formula, space group, system, functional, result
CSiO4, P321, -, DFT-LDA, volume per atom 11.0 Å3/atom
In₃P₂As, "I-4m2, No. 119", -, r2SCAN meta-GGA, electron band mass 0.05 mₑ
NbN, "Fm-3m, No. 225", at 2.5 GPa, WC, Fermi-surface average of v_F 8.750 10⁵ m/s
NiFe, "R-3m, No. 166", -, DFT (PBEsol), E_form 0.04 eV atom⁻¹